Simulation summary

DFT-PBEsol predicts that In_Pd (site 1 of 3) in tetragonal La2Pd4Ge3Si [P-4m2] (site fraction 1/16) has a density of states within about 0.4 eV of the Fermi level of 0.474 states/eV per atom.

r²SCAN+D3(BJ)-ATM predicts that Al substituting for Ga in Zr5Ga2C3 [C2/m] (1 in 6) has a density of states within about 0.4 eV of the Fermi level of 0.297 states/eV per atom.

HISS+SOC gives monoclinic AgAs2 [P21/c] a calculated smallest direct gap of 1.484 eV.

TPSS predicts that Hg_Au in fischesserite (Ag3AuSe2) (site fraction 1/4) has a calculated gap between filled and empty levels of 0.000 eV.

hybrid DFT (HSE06) predicts that a (100)-oriented surface of tetragonal AgCl [P42/mnm] (t_film = 3.5 Å) (remark: doubtful: it includes the strain energy of another functional's geometry) has a surface energy of 0.1 J/m2.

DSH predicts that Mo_Zr in tetragonal ZrO2 [P42/nmc] (site fraction 1/8) has a calculated widest gap near the Fermi level of 4.578 eV, a calculated gap between filled and empty levels of 4.578 eV, a net spin moment of the cell of 2 μB and a largest spin moment on one atom of 1.757 μB. When undoped ZrO2 (tetragonal, P42/nmc) is measured, the band gap is 5.8 eV.

vdW-DF-C09 predicts that a (101)-oriented surface of tetragonal SrRuZnP [P4/nmm] (t_film = 11.1 Å) (remark: doubtful: it includes the strain energy of another functional's geometry) has a surface energy of 1.0 J/m2.

DFT-PBEsol predicts that a (110)-oriented surface of tetragonal Ti3NbRu4 [P4/mmm] (t_film = 4.3 Å) has a work function of 4.4 eV.

DFT-PBEsol gives the (001) surface of YTiF6 [Fm-3m] (8.2 Å film) a net magnetic moment of 0.1 μB/atom.

DFT (r2SCAN) predicts that a neutral Th vacancy in ThZrTiO6 [Cm] (36-atom cell, from the pure elements) has a formation energy of 19.3 eV.

DFT-PBEsol gives the (10-10) surface of CsH [P63/mmc] (7.4 Å film) an electron affinity of 0.5 eV.

r²SCAN+rVV10 predicts that monoclinic IrRu4Ni3 [P2/m] has a volume of 13 Å³/atom.